Calculated properties

1. orthorhombic ordered Ba₂Sb₀.₅As₀.₅ (Cmcm, no. 63): WC (remark: doubtful: it includes the strain energy of another functional's geometry) energy of mixing from Ba2As and Ba2Sb in the I4/mmm structure 15.12 meV/atom